DFT results

gas-phase dissociation HfEtCl3 → HfEtCl2 + Cl; B2GP-PLYP-D3(BJ)//ωB97X-D3(BJ) (remark: not checked against measurements); ΔE_diss(0 K): 5.49 eV